First-principles data

According to HSE06, the point defect Pd_i in disilicon dinitride oxide (Cmc21, No. 36) (lowest-energy state along the hop path) (remark: not checked against measurements) has a V_rel (q = 0) of 3.1 Å³.
At the r²SCAN+rVV10 level, Zn_6 on Ru(0001)-(2×2)-O (0.25 ML, hcp sites) (unreacted with the surface) (remark: this method missed its lab check; a larger cell may hold a lower, longer shape; rests on an intact structure that is metastable against reacting with the surface; the slab's magnetism may be an artefact) shows an energy of the heaped or upright form relative to the flat-lying form of 0.57 eV.
At the HSE06 ΔSCF on r²SCAN geometries level, an O atom (neighbours Ga at 1.82 Å (which has 4 O), Ga at 1.89 Å (4 O), Zn at 2.00 Å (4 O)) in amorphous Ga-Zn oxide (Ga:Zn = 1:2) (defect-free, quenched sample 5) (remark: not checked against measurements; a learned potential made the glass) shows a ΔBE(O 1s) relative to the O mean in the defect-free film of 0.30 eV.
At the r2SCAN level, an O atom (bonded to 1 In and 3 Zn; 3.51 Å from the defect) at interstitial H (charge +1; as a hydroxyl; nearest metals Zn at 2.4 Å, In at 2.5 Å, Zn at 2.7 Å, In at 2.8 Å and Ga at 2.8 Å) in amorphous indium gallium zinc oxide with an atomic ratio of In:Ga:Zn = 3:1:2 (remark: such values missed their lab check; a learned potential made the glass) shows a ¹⁷O quadrupolar coupling constant C_Q of 2.54 MHz and an EFG asymmetry parameter η of 0.88.
At the PW6B95-D3(BJ)//ωB97X-D3(BJ) level, the gas-phase protolysis Cu(P(CH3)3)Cp + HI → Cu(P(CH3)3)I + CpH (remark: the same calculation in ωB97M-V missed its lab check on transition metals' reaction enthalpies) shows an enthalpy of reaction at 298 K of -74.9 kJ mol⁻¹.
At the RPBE-D3(0) on r²SCAN+rVV10 geometries level, one HF molecule on free-standing graphene with a hexavacancy formed by removing one six-membered ring (remark: r2SCAN+rVV10 missed its lab check on the few such cases measured; one such state, which may not be the lowest) shows a ΔE_diss for dissociative adsorption, negative if exothermic from the free gas of -3.96 eV.
At the rev-vdW-DF2 with HSE06 band edges level, the point defect Ag_La in bixbyite lanthanum oxide (Wyckoff 24d, CN = 6 (O), d_avg = 2.45 Å, μ_i = μ_i(elemental phase)) (remark: not checked against measurements) shows a formation energy for E_F in the middle of the band gap of 8.37 eV and a defect charge state q (E_F at midgap) of -2 e.
According to rev-vdW-DF2, the reaction Sc(Me-amd)(Cp)* → Sc(Me-amd)* + (Cp)* on Sc/Si-terminated ScSi(010) (axes c < a < b) (Me-amd: N,N'-dimethylacetamidinate) has a stretched Sc-C bond length in the TS geometry (bond breaking) of 3.18 Å, a magnitude of the TS imaginary frequency with the slab atoms held fixed of 69 cm⁻¹, a net adsorbate charge at the transition state from Bader analysis of -1.10 e and a ΔZPE‡ (forward) of -0.07 eV.
At the LAK on r²SCAN geometries level, an O atom (bonded to 1 In and 2 Ga; 3.62 Å from the defect) at an O vacancy holding two H (charge 0; as two H on metals; the missing O was bonded to 3 Ga; nearest metals Ga at 1.9 Å, Ga at 1.9 Å, Ga at 2.1 Å, Ga at 3.1 Å and Ga at 3.6 Å) in amorphous InGaO_x (In/Ga = 1/5) (remark: such values missed their lab check; a learned potential made the glass) shows a ¹⁷O quadrupolar coupling constant C_Q of 5.85 MHz.
At the r²SCAN+rVV10 level, Ag_6/ML-MoSe2 (ML = monolayer) (most stable structure that is 3D or stands on the surface) shows a shortest Ag-Ag bond length in the cluster of 2.70 Å, a shortest distance to a surface Se atom of 2.69 Å, a net Bader charge of the cluster of 0.34 e, a cluster net spin magnetic moment from Hirshfeld analysis of 0.0 Bohr magnetons and an energy to detach the cluster from the support with its shape held frozen (positive if bound) of 2.52 eV.
According to r2SCAN, hexagonal wurtzite Al0.75Sc0.25N with a cation-site Si fraction of 4.17% and an anion-site C fraction of 4.17% (unstressed, one Al34Sc12Si2C2N46 SQS, +P to −P along the lowest unconstrained path located, 48 f.u. switched) (remark: not checked against measurements) has an energy barrier to polarisation reversal, ΔE_b of 83.8 meV per formula unit.
According to r²SCAN+rVV10 on r²SCAN geometries, an extra W atom in organosilicate glass (SiCOH) with CH2 as a quarter of its bridges (charge +1, mean over cells) (remark: not checked against measurements; the glass is a bond-switching model; a lower path may be missing; an electronic state is unsure; a saddle is unconfirmed) has a barrier to diffuse 10 Å from its lowest-energy site of 4.25 eV.